{"compound": "MoW2Te2S2Se2", "system": "2D slab", "method": "revTPSS", "E_mix (reference: W2MoS4Se2 and W2MoTe4Se2 sheets of the same type) [meV atom⁻¹]": 4.656}